Calculated properties

According to DFT (PBEsol), Cd4HgTe5 (space group R3m) has a hole effective mass (harmonic mean over directions) of 0.081 m_0.
At the r2SCAN meta-GGA level, As1 In2 Li1 Te2 (space group I-4m2, tetragonal) shows a hole effective mass (harmonic mean over directions) of 0.276 m_0.
According to DFT (PBEsol), Al1 In1 Mg1 O4 (space group Imma, orthorhombic) has a hole effective mass (harmonic mean over directions) of 1.417 m_0, a G_Hill of 75.67 GPa, a Hill-averaged Young's modulus of 195.9 GPa, a Poisson's ratio from the Hill-averaged bulk and shear moduli of 0.294 and a polycrystalline P-wave velocity of 7.290 km s⁻¹.
At the MVS level, MgSnSeO6 (space group P312) (remark: doubtful) shows a hole effective mass (harmonic mean over directions) of 3.730 m_0.
At the DFT (PBEsol) level, Al1 As1 O6 Sr2 (space group Fm-3m, cubic) (remark: doubtful) shows a hole effective mass (harmonic mean over directions) of 0.926 m_0.
At the r2SCAN meta-GGA level, KLaSTe (space group R3m) shows a hole effective mass (harmonic mean over directions) of 0.669 m_0.
According to DFT-LDA, ordered TiS2Br1.5Cl0.5 (space group P1, triclinic) has a hole effective mass (harmonic mean over directions) of 1.235 m_0.
At the r2SCAN+rVV10 level, ordered P2Se0.5S0.5 (space group P-1, triclinic) shows a hole effective mass (harmonic mean over directions) of 0.542 m_0 and a ΔH_mix relative to P2Se (P21/m) and P2S (P21/m) of -1.690 meV per atom.
According to MS-PBEl, Mg1 O6 Si1 Y2 (space group I4/m, tetragonal) (remark: doubtful) has a hole effective mass (harmonic mean over directions) of 2.413 m_0.
At the DFT-LDA level, Al1 Ga1 S1 Se1 Te1 (space group P1, triclinic) shows a hole effective mass (harmonic mean over directions) of 0.769 m_0 and a highest Γ-point phonon frequency of the simulation cell of 474.5 cm-1.
According to r2SCAN meta-GGA, ordered Sc0.4Ga0.4Al0.2N (space group R3m, rhombohedral) has a hole effective mass (harmonic mean over directions) of 0.740 m_0.
At the DFT-LDA level, Ag1 As1 O4 Sr1 (space group Cmcm, orthorhombic) shows a hole effective mass (harmonic mean over directions) of 1.447 m_0.
At the LMBJ level, MgGaInSe2Te2 (space group C2) (remark: doubtful) shows a hole effective mass (harmonic mean over directions) of 0.381 m_0.
According to optB88-vdW, Se5 Sn1 Zn4 (space group I-4m2, tetragonal) has a hole effective mass (harmonic mean over directions) of 0.805 m_0.
At the r2SCAN meta-GGA level, ordered FrAu3Se0.5S1.5 (space group Cm, monoclinic) shows a hole effective mass (harmonic mean over directions) of 0.657 m_0, a G_Hill of 4.88 GPa, a Hill-averaged Young's modulus of 12.86 GPa, a highest Γ-point phonon frequency of the simulation cell of 329.9 cm-1, a ΔH_mix relative to FrAu3Se2 (P-3m1) and FrAu3S2 (P-3m1) of 1.074 meV per atom and a Poisson's ratio from the Hill-averaged bulk and shear moduli of 0.317.
According to DFT (PBEsol), ordered Zn0.5Cd0.5Al1.5Ga0.5O4 (space group P-1, triclinic) (remark: doubtful) has a hole effective mass (harmonic mean over directions) of 1.307 m_0.
At the DFT (PBEsol) level, Hg3 Mg2 Pb1 Se3 Te3 (space group Cm, monoclinic) shows a hole effective mass (harmonic mean over directions) of 0.266 m_0, a G_Hill of 10.73 GPa, a Hill-averaged Young's modulus of 29.11 GPa, a Poisson's ratio from the Hill-averaged bulk and shear moduli of 0.356 and a polycrystalline P-wave velocity of 2.732 km s⁻¹.
According to r2SCAN meta-GGA, Rb1 Rh1 Te2 (space group R-3m, rhombohedral) (remark: doubtful) has a hole effective mass (harmonic mean over directions) of 0.652 m_0.
According to DFT-LDA, ordered RbSe0.75S0.25 (space group P3m1, trigonal) has a hole effective mass (harmonic mean over directions) of 0.763 m_0, a G_Hill of 9.21 GPa, a Hill-averaged Young's modulus of 23.66 GPa, a c11 of 39.85 GPa and a c12 of 23.92 GPa.
According to MS1, As1 Ba1 O6 V1 (space group P312, trigonal) has a hole effective mass (harmonic mean over directions) of 2.570 m_0.
At the rVV10 level, Se3 Si1 Zn1 (space group R-3, rhombohedral) shows a hole effective mass (harmonic mean over directions) of 0.340 m_0, a G_Hill of 16.71 GPa, a Hill-averaged Young's modulus of 44.33 GPa, a c11 of 132.1 GPa, a c12 of 52.70 GPa and a c13 of 13.68 GPa.
At the TASK level, Al1 As2 B2 P1 (space group Imm2, orthorhombic) shows a hole effective mass (harmonic mean over directions) of 0.244 m_0.
At the DFT-LDA level, ordered Cd0.5Zn0.5Se0.25Te0.75 (space group Pmm2, orthorhombic) shows a hole effective mass (harmonic mean over directions) of 0.151 m_0.
According to TASK, As1 Be1 Li1 (space group P6_3mc, hexagonal) has a hole effective mass (harmonic mean over directions) of 0.251 m_0.
According to r2SCAN+D3(BJ), HfZrPt2S8 (space group C2/m) (remark: doubtful) has a hole effective mass (harmonic mean over directions) of 0.903 m_0.
At the DFT (PBEsol) level, Al1 In2 P1 Sb2 (space group I-4m2, tetragonal) (at the lattice parameters of In2GaPSb2) (remark: doubtful: the gap is so narrow that the bands may be inverted) shows a hole effective mass (harmonic mean over directions) of 0.064 m_0.
According to r2SCAN meta-GGA, Cd2 Mg1 Se6 Zn3 (space group Pmm2, orthorhombic) has a hole effective mass (harmonic mean over directions) of 0.362 m_0.
At the vdW-DF2 level, ordered Na0.5Cs0.5SrCl3 (space group R3, rhombohedral) (remark: doubtful) shows a hole effective mass (harmonic mean over directions) of 3.619 m_0.
At the r2SCAN meta-GGA level, K2CdBrCl3 (space group Cm) (remark: doubtful) shows a hole effective mass (harmonic mean over directions) of 1.535 m_0.
At the DFT (PBEsol) level, Br5 Rb4 Tl1 (space group I4, tetragonal) (remark: doubtful) shows a hole effective mass (harmonic mean over directions) of 1.099 m_0.
At the DFT (PBEsol) level, Au1 K5 Sb2 (space group R-3m, rhombohedral) (remark: doubtful) shows a hole effective mass (harmonic mean over directions) of 0.862 m_0.
At the r2SCAN+D3(BJ) level, In1 Se3 Y1 (space group P3m1, trigonal) shows a hole effective mass (harmonic mean over directions) of 0.568 m_0.